{"formula": "MnAu4 intermetallic", "sg": "I4/m", "xc": "r2SCAN", "electric field gradient Vzz at Au [×10²¹ V/m²]": -4.29, "EFG asymmetry parameter η at the Au site": 0.60}
{"formula": "gallium tin iridium sulfide (GaSnIrS2)", "sg": "Cm", "xc": "r2SCAN", "electric field gradient Vzz at Ir [×10²¹ V/m²]": 7.20, "EFG asymmetry parameter η at the Ir site": 0.30, "absolute value of the nuclear quadrupole coupling constant of iridium [MHz]": 142, "highest NQR transition frequency for Ir [MHz]": 72.1}